Calculated properties

| formula | space group | method | result |
|---|---|---|---|
| Th₃CeBa₄As₈ | R3̄m | r2SCAN+rVV10 | electrons per atom (filled shells, Th 5f) 0.5; band centre from the valence band top (filled shells, Th 5f) -0.76 eV; electrons per atom (filled shells, As 4s) 1.6; band centre from the valence band top (filled shells, As 4s) -9.20 eV; electrons per atom (filled shells, As 4p) 4.2; band centre from the valence band top (filled shells, As 4p) -1.24 eV |
| Fe₅Ba₇Ge₂O₂₀ | R3̄m | r2SCAN+U | electrons per atom (filled shells, Ge 4p) 1.0; band centre from the Fermi level (filled shells, Ge 4p) -4.37 eV; electrons per atom (filled shells, O 2p) 5.2; band centre from the Fermi level (filled shells, O 2p) -2.74 eV |
| Ba₄SiI₄ | C2/m | r2SCAN+rVV10 | electrons per atom (filled shells, Ba 5p) 6.0; band centre from the valence band top (filled shells, Ba 5p) -14.10 eV; electrons per atom (filled shells, Si 3p) 4.5; band centre from the valence band top (filled shells, Si 3p) -0.36 eV; electrons per atom (filled shells, I 5p) 5.7; band centre from the valence band top (filled shells, I 5p) -4.15 eV |
| RuNiCaB₂ | I4̄m2 | r2SCAN | electrons per atom (filled shells, Ni 3d) 8.8; band centre from the Fermi level (filled shells, Ni 3d) -2.53 eV; electrons per atom (filled shells, Ru 4d) 7.4; band centre from the Fermi level (filled shells, Ru 4d) -3.38 eV; electrons per atom (filled shells, B 2p) 2.6; band centre from the Fermi level (filled shells, B 2p) -3.43 eV |
| SnCuPt₂ | I4/mmm | r2SCAN | electrons per atom (filled shells, Sn 5p) 2.8; band centre from the Fermi level (filled shells, Sn 5p) -5.08 eV |
| orthoferrite FeEuO₃ | Pnma | r2SCAN+U | electrons per atom (filled shells, Eu 5d) 1.2; band centre from the valence band top (filled shells, Eu 5d) -3.19 eV; electrons per atom (filled shells, Eu 4f) 6.2; band centre from the valence band top (filled shells, Eu 4f) -1.18 eV; electrons per atom (filled shells, Fe 3d) 5.7; band centre from the valence band top (filled shells, Fe 3d) -5.51 eV |
| Al₄Nb₃Ti₂ | C2/m | r2SCAN | electrons per atom (filled shells, Ti 3d) 2.9; band centre from the Fermi level (filled shells, Ti 3d) -1.61 eV; electrons per atom (filled shells, Nb 4d) 4.4; band centre from the Fermi level (filled shells, Nb 4d) -1.89 eV; electrons per atom (filled shells, Al 3p) 2.3; band centre from the Fermi level (filled shells, Al 3p) -3.03 eV |
| BaIn2Sb4 | Pnma | r2SCAN+rVV10 | electrons per atom (filled shells, Ba 5p) 6.0; band centre from the valence band top (filled shells, Ba 5p) -14.12 eV; electrons per atom (filled shells, In 5s) 1.2; band centre from the valence band top (filled shells, In 5s) -5.86 eV; electrons per atom (filled shells, In 5p) 1.8; electrons per atom (filled shells, Sb 5s) 1.7 |
| Zr₂CaF₁₀ | C2/c | r2SCAN | electrons per atom (filled shells, Zr 4d) 1.5; band centre from the valence band top (filled shells, Zr 4d) -2.81 eV; electrons per atom (filled shells, F 2p) 5.6; band centre from the valence band top (filled shells, F 2p) -1.61 eV |
| Ti₃ScBi₃O₁₂ | Pc | r2SCAN | electrons per atom (filled shells, Bi 6s) 1.8; band centre from the valence band top (filled shells, Bi 6s) -8.10 eV; electrons per atom (filled shells, Bi 6p) 1.3; band centre from the valence band top (filled shells, Bi 6p) -3.79 eV; electrons per atom (filled shells, Sc 3d) 1.1; band centre from the valence band top (filled shells, Sc 3d) -3.22 eV |
| PtPd₃La₂Ge₄ | P4̄m2 | r2SCAN | electrons per atom (filled shells, Pt 5d) 9.0; band centre from the Fermi level (filled shells, Pt 5d) -3.64 eV; electrons per atom (filled shells, Ge 4s) 1.4; band centre from the Fermi level (filled shells, Ge 4s) -8.87 eV; electrons per atom (filled shells, Ge 4p) 2.8; band centre from the Fermi level (filled shells, Ge 4p) -3.27 eV |
| Ga2Cr4O9 | P-3c1 | r2SCAN+U | electrons per atom (filled shells, O 2p) 5.0; band centre from the valence band top (filled shells, O 2p) -3.71 eV |
| BiAg₅F₈ | I4̄m2 | r2SCAN | electrons per atom (filled shells, Ag 4d) 9.9; band centre from the valence band top (filled shells, Ag 4d) -1.40 eV; electrons per atom (filled shells, Bi 6s) 1.9; band centre from the valence band top (filled shells, Bi 6s) -8.05 eV; electrons per atom (filled shells, Bi 6p) 0.9; band centre from the valence band top (filled shells, Bi 6p) -5.06 eV |
| Fe2NbV3(PO4)6 | P1 | r2SCAN+U | electrons per atom (filled shells, P 3p) 1.0; band centre from the valence band top (filled shells, P 3p) -6.91 eV; electrons per atom (filled shells, O 2p) 5.0; band centre from the valence band top (filled shells, O 2p) -4.75 eV |
| C13H10ClNO | P-1 | r2SCAN+rVV10 | electrons per atom (filled shells, C 2p) 2.8; band centre from the valence band top (filled shells, C 2p) -4.74 eV; electrons per atom (filled shells, H 1s) 0.7; band centre from the valence band top (filled shells, H 1s) -5.89 eV; electrons per atom (filled shells, O 2p) 4.7; band centre from the valence band top (filled shells, O 2p) -3.09 eV |
| AlZnLa | Imma | r2SCAN | electrons per atom (filled shells, Al 3p) 2.4; band centre from the Fermi level (filled shells, Al 3p) -2.54 eV |
| C₂H₁₀N₂S₄W | P2₁2₁2₁ | r2SCAN+rVV10 | electrons per atom (filled shells, N 2p) 3.9; band centre from the valence band top (filled shells, N 2p) -8.48 eV; electrons per atom (filled shells, H 1s) 0.6; band centre from the valence band top (filled shells, H 1s) -7.24 eV; electrons per atom (filled shells, W 5d) 4.6; band centre from the valence band top (filled shells, W 5d) -2.91 eV |
| PbAu₅K₃ | Imma | r2SCAN | electrons per atom (filled shells, Pb 6p) 2.9; band centre from the Fermi level (filled shells, Pb 6p) -2.48 eV |
| Ga₂BaO₄ | P6₃ | r2SCAN | electrons per atom (filled shells, Ba 5p) 5.9; band centre from the valence band top (filled shells, Ba 5p) -10.11 eV; electrons per atom (filled shells, Ga 4s) 0.5; band centre from the valence band top (filled shells, Ga 4s) -5.02 eV; electrons per atom (filled shells, Ga 4p) 0.8; band centre from the valence band top (filled shells, Ga 4p) -2.85 eV |
| PdSnBi | F-43m | r2SCAN+rVV10 | electrons per atom (filled shells, Bi 6s) 1.8; band centre from the Fermi level (filled shells, Bi 6s) -10.93 eV; electrons per atom (filled shells, Bi 6p) 3.0; band centre from the Fermi level (filled shells, Bi 6p) -3.42 eV |
| PdRuLa₂ | P4/mmm | r2SCAN | electrons per atom (filled shells, Pd 4d) 9.3; band centre from the Fermi level (filled shells, Pd 4d) -3.02 eV |
| GaZn₂IrBa | P4/mmm | r2SCAN | electrons per atom (filled shells, Ga 4s) 1.5; band centre from the Fermi level (filled shells, Ga 4s) -6.54 eV; electrons per atom (filled shells, Ga 4p) 2.7; band centre from the Fermi level (filled shells, Ga 4p) -2.81 eV |
| P₄S₃ | Pnma | r2SCAN+rVV10 | electrons per atom (filled shells, P 3p) 3.1; electrons per atom (filled shells, S 3p) 4.3; band centre from the valence band top (filled shells, S 3p) -2.95 eV |
| YAgCl4 | P2/m | r2SCAN+rVV10 | electrons per atom (filled shells, Ag 4d) 9.9; band centre from the valence band top (filled shells, Ag 4d) -1.79 eV; electrons per atom (filled shells, Y 4d) 1.6; electrons per atom (filled shells, Cl 3p) 5.5; band centre from the valence band top (filled shells, Cl 3p) -3.05 eV |
| ordered Zr₀.₅Ti₀.₅S₃ | Pm | r2SCAN+rVV10 | electrons per atom (filled shells, Zr 4d) 2.8; electrons per atom (filled shells, Ti 3d) 2.7; band centre from the valence band top (filled shells, Ti 3d) -2.43 eV; electrons per atom (filled shells, S 3p) 4.4; band centre from the valence band top (filled shells, S 3p) -3.08 eV |
| Hf2Mn | P-3m1 | r2SCAN | electrons per atom (filled shells, Hf 5d) 3.2; band centre from the Fermi level (filled shells, Hf 5d) -1.95 eV; electrons per atom (filled shells, Mn 3d) 5.5; band centre from the Fermi level (filled shells, Mn 3d) -3.02 eV |
| CuNi₃Zr₄ | Pmm2 | r2SCAN | electrons per atom (filled shells, Zr 4d) 3.2; band centre from the Fermi level (filled shells, Zr 4d) -2.20 eV; electrons per atom (filled shells, Ni 3d) 8.8; band centre from the Fermi level (filled shells, Ni 3d) -2.43 eV; electrons per atom (filled shells, Cu 3d) 9.6; band centre from the Fermi level (filled shells, Cu 3d) -3.89 eV |
| ordered Mg₀.₁₂₅Zn₀.₈₇₅ | Fm3̄m | r2SCAN | electrons per atom (filled shells, Zn 3d) 10; band centre from the Fermi level (filled shells, Zn 3d) -7.81 eV |
| Ga₅Zn₃Ba₂ | P4̄m2 | r2SCAN | electrons per atom (filled shells, Ba 5p) 5.9; band centre from the Fermi level (filled shells, Ba 5p) -13.40 eV; electrons per atom (filled shells, Zn 3d) 10; band centre from the Fermi level (filled shells, Zn 3d) -7.31 eV; electrons per atom (filled shells, Ga 4s) 1.3; band centre from the Fermi level (filled shells, Ga 4s) -6.00 eV |
| Al₃InZn₄La₂ | P4̄m2 | r2SCAN | electrons per atom (filled shells, La 5d) 2.5; band centre from the Fermi level (filled shells, La 5d) -2.03 eV; electrons per atom (filled shells, La 4f) 0.1; band centre from the Fermi level (filled shells, La 4f) -1.52 eV; electrons per atom (filled shells, Zn 3d) 9.9; band centre from the Fermi level (filled shells, Zn 3d) -7.54 eV |
| YNiRuGa2 | I-4m2 | r2SCAN | electrons per atom (filled shells, Y 4d) 1.9; band centre from the Fermi level (filled shells, Y 4d) -2.54 eV; electrons per atom (filled shells, Ni 3d) 8.8; band centre from the Fermi level (filled shells, Ni 3d) -1.82 eV; electrons per atom (filled shells, Ru 4d) 7.5; band centre from the Fermi level (filled shells, Ru 4d) -2.12 eV |
| BaMgZnIn2 | I-4m2 | r2SCAN | electrons per atom (filled shells, Ba 5p) 6.0; band centre from the Fermi level (filled shells, Ba 5p) -13.68 eV; electrons per atom (filled shells, Zn 3d) 10; band centre from the Fermi level (filled shells, Zn 3d) -7.15 eV; electrons per atom (filled shells, In 5s) 1.5; band centre from the Fermi level (filled shells, In 5s) -5.43 eV |